First-principles data

clean W(110) surface, surface W atom (bonded to 10 W, and to Cl of the adsorbate; level with the adsorbate-free surface's top heavy atom; one of 7 alike) beside reacted SiCl4 (split into ClSi (on W) and 3 × Cl (on W)), adsorption density 0.88 nm⁻² by r2SCAN+rVV10 (remark: other products may be lower) → shortest bond length W-W 2.68 Å, longest bond length W-W 3.14 Å, bond length W-Cl (to the adsorbate) 2.53 Å